First-principles data

- clean Si(001)-2×1, with its top two layers of Ge, reaction SiHCl3(g) → SiHCl2* + Cl* (dissociative adsorption; the two halves go to the two atoms of one dimer) at whichever two nearby dimer atoms give the lowest path (bare Ge and bare Ge), 2.36 nm² cell: r²SCAN+rVV10 length of the new Si-Ge bond in the product 2.36 Å, length of the new Cl-Ge bond in the product 2.20 Å